Computed values

compound & symmetry & case & method & remark & result \\
\hline
hydrolysis of the Ge–Se bond in the GeSe cluster model GeH$_2$(OH)-SeGeH$_3$ by H2O in aqueous solution & - & 3 further explicit waters, in pure water, direct path with no adduct & LC-ωPBE-D3(BJ)/SMD//B3LYP-D4 & this method missed its lab check & free energy of the pre-reaction complex with respect to the isolated reactants at 25 °C 14.2 kJ/mol; transition-state free energy relative to infinitely separated reactants at 25 °C (Ge–O bond forms as Ge–Se bond breaks, with H transfer) 74.2 kJ/mol; G(product complex) − G(separated reactants) at 25 °C 56.9 kJ/mol \\
beta-trisilicon tetranitride & - & nearest-neighbor $\mathrm{C_{Si}}$–$\mathrm{Mg_{Si}}$ pair, charge -1, spin 1/2, about C1 symmetry, nucleus: Mg with 4 N at 1.94 to 2.02 Å, part of the defect, 3.24 Å from the atom with the most spin & r²SCAN on HSE06 geometries & the isotropic part lacks core polarization & ²⁵Mg isotropic hyperfine coupling constant 1.22 MHz; b(²⁵Mg) = (A∥ − a)/2 -0.11 MHz \\
zircon-type ZrSiO$_4$ & - & nearest-neighbor $\mathrm{Y_{Zr}}$–$\mathrm{Y_{Zr}}$ pair, charge -1, spin 1/2, about Cs symmetry, nucleus: O with 1 Si at 1.60 Å and 2 Zr at 2.15 to 2.30 Å, 2.65 Å from the atom with the most spin, mean of 2 alike & PBEsol on HSE06 geometries & - & a$_{iso}$(¹⁷O) -1.40 MHz; ¹⁷O anisotropic hfi parameter (A∥ − a)/2 -8.81 MHz; site spin magnetisation (Voronoi-cell integration) 0.054 electrons \\
amorphous In-Ga mixed oxide with a molar In-to-Ga ratio of 1:5 & - & O atom (bonded to 3 Ga; 3.26 Å from the defect) at an O vacancy (charge +2; the missing O was bonded to 3 Ga; nearest metals Ga at 1.8 Å, Ga at 2.0 Å, Ga at 2.3 Å, Ga at 2.5 Å and Ga at 3.2 Å) & r2SCAN meta-GGA & not checked against measurements; a learned potential made the glass; includes a lasting rearrangement of the glass; without the cell's charged background, about 0.2 eV higher per unit of positive charge; with the core hole its sign may differ & initial-state contribution to the O 1s binding energy shift from the average over O atoms in the defect-free film 0.52 eV; O 1s binding energy shift without final-state effects, relative to the same atom in the absence of the defect 0.11 eV \\
orthorhombic nickel monosilicide & Pnma, orthorhombic & randomly distributed substitutional Cu on Ni sites, 6.2 per 100 lattice sites, or 12% of the Ni sites & DFT (PBEsol) & - & typical nearest-neighbor distance d(Cu–Cu) 3.56 Å; typical separation of Cu from its nearest Ni neighbour 2.61 Å; typical separation of Cu from its nearest Si neighbour 2.32 Å; typical nearest-neighbor distance d(Ni–Ni) 2.64 Å; typical separation of Ni from its nearest Si neighbour 2.27 Å; typical nearest-neighbor distance d(Si–Si) 2.65 Å \\
VN & P-6m2 & Sn migration by the vacancy mechanism, on N's site, paired with a vacancy of N, rich limits set by the pure elements or spontaneous vacancies, ignoring other compounds & RPBE on r²SCAN geometries & the same calculation in r2SCAN missed its lab check; a structure wasn't relaxed in its final electronic state; an upper bound; diffusion in real samples may be far faster & V-rich activation energy for diffusion via equilibrium vacancies 3.73 eV; N-rich activation energy for diffusion via equilibrium vacancies 5.68 eV \\
cubic Y2O3 & Ia-3 & Hf on Y's site next to interstitial O, in its lowest form at each charge & DD-r²SCAN & not checked against measurements & relaxation volume in charge state +1 with the Fermi level at the valence band maximum -0.4 Å3; ΔV$_{rel}$ (q = +1, E$_F$ = E$_C$) 4.3 Å3; minimum dE_f/dε over defect orientations for biaxial tensile strain in the (001) plane, q = +1, E$_F$ at the VBM -40 meV/%; (dE_f/dε_∥)_max over orientations, (001) biaxial strain, tension positive, q = +1, E$_F$ = E$_{VBM}$ 40 meV/%; minimum ∂E$_{form}$/∂ε over orientations, uniaxial tension along [110] with lateral relaxation, charge state +1, Fermi level at E$_v$ -63 meV/%; upper limit over orientations of the formation energy vs. tensile strain slope, uniaxial stress along [110], charge +1, Fermi energy at the valence band edge 49 meV/% \\
gaseous Ru(dmbd)(CO) & - & name: carbonyl(2,3-dimethylbutadiene)ruthenium & G0W0@ωB97X-D3(BJ)//ωB97X-D3(BJ) & not checked against measurements & binding energy of occupied level 1, counted from the highest, with levels of like energy grouped 7.5 eV; binding energy of occupied level 2, counted from the highest, with levels of like energy grouped 7.6 eV; binding energy of occupied level 3, counted from the highest, with levels of like energy grouped 8.0 eV; binding energy of occupied level 4, counted from the highest, with levels of like energy grouped 8.7 eV; binding energy of occupied level 5, counted from the highest, with levels of like energy grouped 9.7 eV; binding energy of occupied level 6, counted from the highest, with levels of like energy grouped 10.8 eV \\
H-passivated Si(111) (one H per top-layer Si) & - & recoil ejection of H from the surface, kick 25° from the outward normal at a random open azimuth to the H atom, which has 1 H-Si bond to the surface and is outermost, 1.15 nm² cell at 0 K & r2SCAN meta-GGA & Bader's method divides the host's own bonds unreliably & mean Bader charge on the bonded Si neighbors before the kick 0.66 e \\
bulk InSb (F-43m) in which 3.12% of the antimony sites are occupied by silicon (impurity density 4.5×10²⁰ cm⁻³) & - & periodic array of neutral dopants, at the undoped r2SCAN+rVV10 lattice, no spin-orbit coupling & r2SCAN meta-GGA & the same calculation in HSE06 missed its lab check & shift of the absorption onset to higher energy on adding as many holes to the rigid bands of the undoped host 0.404 eV; Drude effective mass for an equal density of holes in the rigid bands of the undoped host 0.375 m0; rigid-band unscreened plasma energy of the pristine host at equal hole density 1.29 eV \\
surface reaction HCOOH* → HCO* + OH* on the (0001) facet of Ru precovered with 1.9 1,3-CHD nm⁻² & - & 1.59 nm² cell, chd: 1,3-cyclohexadiene & RPBE//rev-vdW-DF2 & not checked against measurements; an adsorbed state may be short-lived & reaction energy for separately adsorbed reactants and products -0.32 eV \\
first transition state in the aqueous cleavage of the Si-O bond of Si(CH3)(OH)2-OSiH3 (a cluster model of a low-k organosilicate) by water & - & 6 further explicit waters, in pure water, associative path; at this point: Si-O forms and 2 H transfers & B3LYP-D4/C-PCM & - & distance between the central Si and the leaving O 1.830 Å; imag. freq. (abs. value) 688 cm^-1; incipient Si–O bond length 1.810 Å; angle between the forming bond and the leaving-group bond 171 deg \\
Mg_Ni substitutional defect at the Σ9 (221)[1-10] symmetric tilt GB in NiAl (CsCl type) & - & substituting for Ni 1.3 Å from the boundary plane, one solute atom per 0.74 nm² & r2SCAN meta-GGA & not checked against measurements & energy of the segregated solute minus that of the solute on a substitutional site in bulk NiAl -0.59 eV \\
amorphous In-Ga mixed oxide with a molar In-to-Ga ratio of 2:1 & - & Ga atom (neighbours O at 1.82, 1.87, 1.95, 2.02 and 2.13 Å; nearest metal In at 3.03 Å), defect-free, quenched sample 8 & HSE06 ΔSCF on r²SCAN geometries & not checked against measurements; a learned potential made the glass & Ga 2p XPS binding energy shift vs. the mean over Ga atoms in the defect-free film -0.17 eV \\
bulk AlAs (F-43m) in which 3.12% of the arsenic sites are occupied by sulfur (impurity density 6.8×10²⁰ cm⁻³) & - & periodic array of neutral dopants, at the undoped r2SCAN lattice, no spin-orbit coupling & TASK on r²SCAN geometries & not checked against measurements & Fermi level position above the CBM (pristine host, same electron density, compensating jellium) 0.357 eV \\
α-quartz SiO2 & P3221 & Ga on Si's site next to interstitial K, charge +1, spin 1/2, about C1 symmetry, nucleus: Si with 4 O at 1.59 to 1.69 Å, 1.69 Å from the atom with the most spin & HSE06 hybrid DFT & HSE06, which gave the structure, may spread the hole too far & site spin magnetisation (Voronoi-cell integration) -0.008 electrons; site-projected net spin of s character (PAW sphere) -0.003 electrons; p-projected spin magnetization within the atom's PAW sphere -0.007 electrons; integrated d spin density inside the atomic PAW sphere -0.001 electrons \\
ferroelectric orthorhombic hafnium dioxide & - & $\mathrm{C_{O}}$, on the O site with 4 Hf neighbours at a mean 2.18 Å, net spin 0 μB at charge +2 and 1 μB at charge +1, in a metastable form at charge +1 & r²SCAN + one-dimensional multiphonon theory with HSE06 coupling & it has rearranged away from the named sites; from an extrapolated curve; near or past the s-wave limit, so it only shows fast capture; such values missed their lab check badly, and real capture can be far faster & direct multiphonon-emission cross section for conduction-band electron capture at 300 K, q = +2 6.1e-14 cm² \\
adsorbed Au4 cluster on the basal plane of monolayer 1T-PtSe$_2$ & - & lowest form found, unreacted with the surface & DFT (PBEsol) & the same calculation in r2SCAN+rVV10 missed its lab check & energy released per atom when isolated adatoms aggregate into the cluster (positive if exothermic) 0.72 eV; E$_{detach}$ (one atom to an isolated adatom) 0.97 eV; formation energy per atom with respect to bulk metal 1.31 eV; binding energy per atom relative to free atoms (positive = bound) 2.42 eV; energy cost of dividing into two surface-bound clusters with 2 and 2 atoms 1.31 eV \\
reaction Si2H6* → SiH3SiH2* + H* on Si-terminated PtSi(011) (axes b < a < c) precovered with 3.8 CH3 per nm² & - & 1.58 nm² cell & RPBE//rev-vdW-DF2 & not checked against measurements & reaction energy for separately adsorbed reactants and products -1.19 eV \\
bare Cu(111) & - & surface Cu atom (bonded to 9 Cu, and to Sn of the adsorbate; level with the adsorbate-free surface's top heavy atom; one of 2 alike) beside intact adsorbed Sn(NMe2)4, coverage 0.67 per nm² & r²SCAN+rVV10 & partly dissociated, with a bond stretched by over 18%; at best metastable, as a reacted form is lower & shortest Cu–Cu bond length 2.49 Å; max. Cu-Cu bond distance 2.58 Å; Cu(surface)-Sn(adsorbate) bond distance 2.71 Å \\
gaseous CoCp(PMe3)⁺ & - & quartet, cation of: (cyclopentadienyl)(trimethylphosphine)cobalt & B2GP-PLYP-D3(BJ)//ωB97X-D3(BJ) & the doublet is spin-contaminated, so the true gap may differ much & ΔE$_{elec}$ (doublet − quartet) 0.59 eV \\
the gas-phase oxidative addition Rh(C2H4)Cp + HF → RhH(C2H4)CpF & - & - & CCSD(T)//ωB97X-D3(BJ) & the same calculation in ωB97M-V missed its lab check on transition metals' reaction enthalpies & enthalpy of reaction at 298 K -45.8 kJ/mol \\
alpha-Al2O3 & R-3c & Hf on Al's site next to interstitial O, charge -1, C1 symmetry, local vibrational mode: the 2nd highest of 3, mostly of atoms other than the defect's O & RPBE at r²SCAN's lattice & its lab check passed, but had no case like this & harmonic vibrational frequency (80-site supercell, single k-point) 940 cm^-1 \\
cyclo[C(CH$_2$CH$_2$)CHCHCHCH]* → cyclo[C(CHCH$_2$)CHCHCHCH]* + H* on Al/Ru-terminated RuAl(110) & - & - & r²SCAN+rVV10//rev-vdW-DF2 & the same calculation in rev-vdW-DF2 missed its lab check; the slab's lower magnetic state isn't used & intrinsic activation energy of the surface step, from the adsorbed reactant 0.17 eV \\